{"formula": "α-cristobalite SiO₂(101) with 4.9 Q3 silanols (single Si-OH) per nm²", "case": "reaction O-H* + SiH3(NiPr2) → O-SiH3* + HNiPr2 (first ligand exchange), 1.63 nm² supercell", "xc": "r2SCAN+rVV10", "d(Si-O) of the new bond, product [Å]": 1.63}